Computed values

We ran transition-state theory with Eckart tunneling on ωB97M-V//ωB97X-D3(BJ) on the gas-phase silylation Co(acac)2 + Si2H6 → Co(SiH3)(acac) + SiH3OC(CH3)(CHC(CH3)(O)) (acac: acetylacetonate) (remark: not checked against measurements) and found that its log₁₀ of the second-order rate constant (cm³ molecule⁻¹ s⁻¹) in the infinite-pressure limit at 100 °C is -30.6, its log₁₀ of the second-order rate constant (cm³ molecule⁻¹ s⁻¹) in the infinite-pressure limit at 200 °C is -27.3, its log₁₀ of the second-order rate constant (cm³ molecule⁻¹ s⁻¹) in the infinite-pressure limit at 300 °C is -25.1 and its log₁₀ of the second-order rate constant (cm³ molecule⁻¹ s⁻¹) in the infinite-pressure limit at 400 °C is -23.5.
When an extra W atom in amorphous LaAlO3 (Fermi level at mid-gap) is calculated with PBEsol on r2SCAN geometries (remark: not checked against measurements; a learned potential made the glass), the lowest-energy charge state is 4 e.
We ran r2SCAN+rVV10 on SiH2(NHtBu)2 adsorbed on bare hexagonal La2O3(0001) (molecular adsorbate, areal density 0.83 nm⁻²) (remark: not checked against measurements) and found that its E_ads (negative for stable adsorption) is -1.75 eV.
We ran r2SCAN meta-GGA on a Ga atom (bonded to 4 O and 1 H; to 5 O without the defect; 1.93 Å from the defect) at an O vacancy with one H 2.9 Å away (charge -1; as H on metal; the missing O was bonded to 3 Ga; the metals nearest to the vacant site are Ga at 1.3 Å, Ga at 1.6 Å, Ga at 2.6 Å, Ga at 3.5 Å and Ga at 3.5 Å) in amorphous Ga2O3 (remark: not checked against measurements; a learned potential made the glass; metals trap two of the electrons; without the cell's charged background, about 0.2 eV higher per unit of positive charge; with the core hole its sign may differ) and found that its Ga 1s XPS binding energy shift (initial-state approximation) referenced to the mean of all Ga sites in the defect-free film is -0.22 eV and its defect-induced initial-state shift in the Ga 1s binding energy of the same atom is -0.14 eV.
We ran LAK on r2SCAN geometries on an O atom (bonded to 1 In and 2 Ga at 1.85 to 2.06 Å) in non-crystalline In-Ga oxide of metal composition In:Ga = 1:2 (defect-free, melt-quenched sample 3) (remark: such values missed their lab check; a learned potential made the glass) and found that its ¹⁷O quadrupolar coupling constant C_Q is 4.92 MHz.
When the Nb-N pair (Nb_Zr–N_O) in baddeleyite (zirconium oxide) (charge +1, spin 1/2, on the O site with 3 Zr at a mean 2.09 Å, about C1 symmetry, nucleus: O with 3 Zr at 2.03 to 2.18 Å, 2.81 Å from the atom with the most spin) is calculated with r2SCAN on HSE06 geometries (remark: this charge is never the stable one), the oxygen-17 quadrupole coupling constant (QCC) is -0.80 MHz and the Voronoi spin population of the atom is 0.033 electrons.
When the gas-phase reaction Ni(tmeda)Cl2 + F → Ni(CH3N(CH3)CH2CHN(CH3)CH3)Cl2 + HF (tmeda: tetramethylethylenediamine) is calculated with r2SCAN-D4//ωB97X-D3(BJ) (remark: the same calculation in ωB97M-V missed its lab check on transition metals' reaction enthalpies; spin-contaminated), the H(products) − H(reactants) at 298 K is -227.6 kJ mol⁻¹.
We ran DFT (PBEsol) on the band of the antisymmetric Si-Cl stretch of Cl bonded to Si (one mode per cell) at the reacting site after the step SiHCl3(g) → SiHCl2* + Cl* (at the two atoms of one dimer (bare Si and bare Si)) on Si (001) (2×1 phase, Cl-capped elsewhere) (2.4 nm² surface cell) (remark: not checked against measurements; the product may have lower forms; rough, from few k-points) and found that its infrared band strength per cell, summed over the two in-plane axes is 180 km/mol.
We ran r2SCAN meta-GGA on Be on Ga's site at the As core of the Lomer edge dislocation in GaAs (F-43m) (Burgers vector 1/2⟨110⟩, line along ⟨110⟩, glide plane (001), core structure: 5/7 ring, one defect per 16.0 Å of line) (remark: the crystal between the cell's cores is strongly sheared) and found that its distance between beryllium and its closest atom in the bulk, charge -1 is 2.29 angstrom and its net charge on the beryllium atom from Löwdin population analysis, for the bulk defect with total charge -1 is 1.36 e.
When the polar Pca2₁ phase of Hf0.25Zr0.75O2 with 6.25 cat.% Y and compensating vacancies on 1.56% of O sites (no applied stress, random alloy modelled by one Zr23Hf7Y2O63 SQS, single-domain, axis convention: 1 the longest axis, 3 parallel to P on the fluorite-referenced branch) is calculated with r2SCAN+rVV10 (remark: not checked against measurements), the piezoelectric coefficient d33 is -2.5 pm/V, the piezoelectric coefficient d31 is -1.5 pm/V, the piezoelectric coefficient d32 is -3.1 pm/V, the piezoelectric coefficient d15 is -2.2 pm/V, the piezoelectric coefficient d24 is 7.9 pm/V and the d33,f of a substrate-clamped film along the c axis is -3.99 pm/V.
When the reaction Ta(CH3)3(NH2)Cl2* → Ta(CH3)3(NH)Cl2* + H* on N-terminated ε-TaN(10-11) is calculated with harmonic transition-state theory on optB88-vdW//rev-vdW-DF2 (remark: the same calculation in rev-vdW-DF2 missed its lab check on barriers; a bond is so stretched that an adsorbate may be little more than its pieces; a pose with a barely broken bond is lower), the log₁₀ of the forward rate constant kf (s⁻¹) at 200 °C is -7.0, the log₁₀ of the forward rate constant kf (s⁻¹) at 300 °C is -3.4 and the log₁₀ of the forward rate constant kf (s⁻¹) at 400 °C is -0.8.
We ran r2SCAN+rVV10 with HSE06 band edges on interstitial Li in wurtzite CdS (P63mc) (with the pure elements as reservoirs) (remark: a lower state may be missing; not checked against measurements) and found that its formation energy (EF = Eg/2) is -1.56 eV and its ground-state defect charge for EF − EV = Eg/2 is 1 e.
We ran rev-vdW-DF2 on the transition state for diffusion of P into the Si-terminated C54-TiSi2(111) surface (axes a < b < c, 1.5 P atoms/nm², between its most stable site up to 2.15 Å deep and that 2.15 to 4.3 Å deep) (remark: the clean surface is partly reconstructed; the saddle leads to a state with a displaced host atom) and found that its maximum relaxation distance of any host atom is 0.83 angstrom and its elastic energy of the host crystal is 3.40 eV.
When an O atom (in C8H21HfO4; bonded to C and Hf; O-C 1.41 Å, O-Hf 1.94 Å; one of 2 alike) of reacted Hf(OEt)4 (turned into C8H21HfO4 (with H from the slab, on Ru)) on H/Ru(0001) (1 ML, fcc hollow) (surface coverage 0.63 nm⁻²) is calculated with PBEsol ΔSCF on r2SCAN+rVV10 geometries (remark: not checked against measurements; other products may be lower), the core-level O 1s binding-energy shift (relative to O bonded to C and Hf in gaseous Hf(OEt)4, a mean over 4 such atoms, after adding the adsorbate-free surface's work function) is -0.90 eV.
When the etch reaction ScF3(s) + 3 iPrOH(g) → Sc(OiPr)3(g) + 3 HF(g) of bulk ScF3 (Pm-3m) is calculated with ωB97M-V//r2SCAN+rVV10 (remark: only r2SCAN+rVV10 has a lab check's verdict), the overall reaction energy, normalized per atom removed is 5.34 eV.
When the Si-Si pair (Si_Y–Si_Y) in cubic yttrium(III) oxide (Ia-3, cubic) (charge +1, spin 1/2, on the Y site with 6 O at a mean 2.28 Å and the Y site with 6 O at a mean 2.28 Å, about C1 symmetry, nucleus: Si with 4 O at 1.66 to 1.69 Å, part of the defect, 3.78 Å from the atom with the most spin) is calculated with HSE06 hybrid DFT (remark: this charge is never the stable one), the Voronoi spin population of the atom is 0.005 electrons, the integrated s spin density inside the atomic PAW sphere is 0.002 electrons and the p-orbital spin population in the atom's PAW sphere is 0.002 electrons.
When interstitial H in amorphous In-Sn-O with an In/Sn atomic ratio of 5/1 (mean value over the sites) is calculated with HSE06 (relaxed in HSE06) (remark: a learned potential made the glass; not checked against measurements; the RPA puts such levels lower in energy), the level depth EC − ε(+1/-1) with charge -1 limited to the hydride form is -1.46 eV.
When the H-Sn pair (H_i–Sn_Ga) in wurtzite gallium(III) nitride (P63mc, hexagonal) (M_tot = 0 μ_B at q = +2, M_tot = 1 μ_B at q = +1, metastable state at q = +2) is calculated with DD-r2SCAN + one-dimensional multiphonon theory with HSE06 coupling (remark: one charge is never the lowest (negative U); the pair isn't bound at some charges; one vibration describes it poorly; such values missed their lab check badly, and real capture can be far faster), the σp(T = 300 K) for direct multiphonon capture of a hole at a defect of charge +1 is 9.1e-24 cm².
We ran harmonic transition-state theory on optB88-vdW//rev-vdW-DF2 on the reaction Hf(NH2)Cp2Cl2* → Hf(NH2)Cp2Cl* + Cl* on Hf/N-terminated HfN(100) (remark: the same calculation in rev-vdW-DF2 missed its lab check on barriers) and found that its log10 of the reverse rate coefficient in s⁻¹ per surface site at 300 °C, for unit coverages of the reacting species is 1.9.
When a surface O atom (bonded to O and 2 Hf; level with the adsorbate-free surface's top heavy atom; one of 2 alike) beside reacted F2 (split into 2 × F (on Hf)) on bare monoclinic HfO2(001) (coverage 0.95 per nm²) is calculated with HSE06 ΔSCF on r2SCAN+rVV10 geometries (remark: its lab check passed, but had no case like this; the surface is metastable, as it has a lower form; other products may be lower; less sure, as electrons probably drifted into a level that the hole pulls down), the O 1s core ionization energy (relative to the vacuum level of the surface with no adsorbate, calibrated using one experimental peak) is 537.83 eV and the oxygen 1s core-electron binding energy shift (ΔCEBE) from the same level in the substrate is 1.79 eV.
When an O atom (neighbours Ga at 1.80 Å (which has 4 O), Ga at 1.85 Å (4 O), Zn at 2.00 Å (4 O); 3.36 Å from the defect) at an O vacancy (charge +2; the missing O was bonded to 2 Ga and 1 Zn; nearest metals Zn at 2.6 Å, Ga at 2.9 Å, Ga at 3.0 Å, Ga at 3.1 Å and Ga at 3.2 Å) in non-crystalline Ga-Zn oxide of metal composition Ga:Zn = 2:1 (broadened by 1 eV, energy scale aligned to the experimental peak of ZnO) is calculated with r2SCAN with half a core hole (remark: such values missed their lab check; a learned potential made the glass), the oxygen K-edge XAS onset (0.25 Mb cross-section threshold) is 532.71 eV, the O K-edge XAS centroid (528–548 eV) is 539.34 eV, the energy of the 1st of 2 peaks in the oxygen K-edge X-ray absorption spectrum is 536.3 eV and the position of the 2nd of 2 oxygen K-edge absorption peaks is 539.0 eV.
We ran r2SCAN+rVV10 on rescaled r2SCAN geometries on C bound to the N vacancy in cubic TiN (titanium mononitride) (Fm-3m, cubic) (nearest neighbors of C: 6 Ti) (remark: not checked against measurements) and found that its ZPE-uncorrected E_bind(C_i–vacancy) with attraction taken as positive is 7.25 eV and its energy released when the vacancy captures an interstitial C atom (positive if exothermic, with r²SCAN zero-point correction) is 7.25 eV.
When the aqueous conversion of [Zr(C3H6NO3)(OH)3(H2O)] (distorted octahedral, singlet, ligand bound by 1 amine N and 1 carboxyl O, protonated at alcohol O) to [Zr(C3H6NO3)(OH)3(H2O)2] (octahedral, singlet, ligand bound by 1 carboxyl O, protonated at alcohol O) (balanced by liquid water; ligand, in any protonation state: L-serinate) is calculated with LC-ωPBE-D3(BJ)/SMD//B3LYP-D4 with no outer waters (remark: not checked against measurements), the standard Gibbs free energy change at 25 °C is 21.3 kJ mol⁻¹.
When the reaction SiH2I2* → SiH2I* + I* on Si-terminated NbSi2(10-12) precovered with 5.2 I per nm² (supercell area of 1.53 nm²) is calculated with harmonic transition-state theory on rev-vdW-DF2 (remark: this method missed its lab check on clean surfaces' barriers; the surface itself rearranges; a lower path, on which other bonds change too, may exist), the log₁₀ of the forward rate constant kf (s⁻¹) at 200 °C is 0.7, the log₁₀ of the forward rate constant kf (s⁻¹) at 300 °C is 2.7 and the log₁₀ of the forward rate constant kf (s⁻¹) at 400 °C is 4.1.
We ran r2SCAN on HSE06 geometries on a vanadium substitutional on Al in wurtzite aluminum nitride (charge +1, spin 1/2, about Cs symmetry, nucleus: N with 1 V at 1.91 Å and 3 Al at 1.92 to 1.93 Å, 1.91 Å from the atom with the most spin, mean of 3 alike) (remark: sensitive to the k-mesh; in a test radical the isotropic part was over 25% off the all-electron value) and found that its ¹⁴N isotropic hyperfine coupling constant is -2.56 MHz and its ¹⁴N anisotropic hyperfine constant b (A∥ = a + 2b) is 1.59 MHz.
We ran LAK on r2SCAN geometries on an In atom (bonded to 5 O; 3.20 Å from the defect) at an O vacancy holding one H (charge +1; as H on metal; the missing O was bonded to 1 In and 2 Ga; nearest metals In at 1.6 Å, Ga at 1.9 Å, Ga at 3.2 Å, In at 3.2 Å and Ga at 3.3 Å) in non-crystalline In-Ga oxide of metal composition In:Ga = 2:1 (remark: such values missed their lab check, which had only other elements; a learned potential made the glass; includes a lasting rearrangement of the glass) and found that its QCC C_Q for In-115 is -232 MHz.
When interstitial B at the coincidence interface of Al3Sc(111) with Si-terminated 3C-SiC(111) (Γ = 1/1.16 atoms/nm², 4:13 interface supercell, twisted by 13.9°, SiC lattice strained 4.1% and 4.1%) is calculated with r2SCAN meta-GGA (remark: this method missed its lab check; an idealized interface, with no sites tried inside the SiC; the conductor would break within itself first), the ΔW_sep per solute atom (Rice-Wang), solute on the Al3Sc fracture surface, negative for embrittlement is 0.12 eV and the change in ideal work of separation per unit area on solute segregation, solute remaining on the Al3Sc surface is 0.02 J m-2.
When gaseous BCl2(NC4H8) (name: dichloro(pyrrolidino)borane) is calculated with r2SCAN-D4//ωB97X-D3(BJ) (remark: not checked against measurements), the adiabatic ionization potential is 8.53 eV.
When zinc impurity at the CSL Σ9 (114)[1-10] symmetric tilt boundary in fcc rhodium (one solute per 1.23 nm² of boundary area) is calculated with RPBE (remark: only its sign in r2SCAN was checked against measurements; the fracture surfaces are metastable), the change in Griffith work of interfacial separation per solute atom (Rice-Wang, negative if embrittling), solute kept at the site where cleavage finds it is -0.03 eV.
When an In atom (neighbours O at 2.06, 2.14, 2.16 and 2.18 Å; H at 1.88 Å; nearest metal In at 3.21 Å; 1.88 Å from the defect) at an O vacancy holding one H (charge +1; as H on metal; the missing O was bonded to 4 In; nearest metals In at 1.9 Å, In at 2.2 Å, In at 2.2 Å, In at 2.7 Å and In at 3.4 Å) in amorphous In2O3 is calculated with r2SCAN meta-GGA (remark: such values missed their lab check, which had only other elements; a learned potential made the glass), the QCC C_Q for In-115 is 176 MHz and the asymmetry ηQ of the quadrupole coupling tensor is 0.12.
We ran DD-PBE0 on HSE06 geometries on the N-Ga pair (N_O–Ga_Hf) in ordered Hf0.5Zr0.5O2 (Pc, monoclinic) (polar orthorhombic phase, Hf and Zr in alternate (001) planes, charge +1, spin 1/2, on the O site with 2 Hf and 1 Zr at a mean 2.11 Å, about C1 symmetry, nucleus: O with 2 Zr at 2.03 to 2.16 Å and 1 Hf at 2.10 Å, 2.61 Å from the atom with the most spin) and found that its ¹⁷O isotropic hyperfine coupling constant is -8.89 MHz, its ¹⁷O anisotropic hfi parameter (A∥ − a)/2 is -5.32 MHz, its oxygen-17 quadrupole coupling constant (QCC) is 1.68 MHz and its Voronoi spin population of the atom is 0.031 electrons.
When Cu on In's site at the In core of the Lomer edge dislocation in InP (F-43m) (Burgers vector 1/2⟨110⟩, line along ⟨110⟩, glide plane (001), core structure: 5/7 ring, one defect per 16.7 Å of line) is calculated with HSE06 on r2SCAN geometries (remark: not checked against measurements; the crystal between the cell's cores is strongly sheared), the thermodynamically stable defect charge state at the core, midgap Fermi level is 1 e, the thermodynamically stable defect charge state in bulk, midgap Fermi level is -2 e, the charge transition level ε(0/-1) in the bulk, relative to the VBM is 0.21 eV and the charge transition level ε(-1/-2) in the bulk, relative to the VBM is 0.65 eV.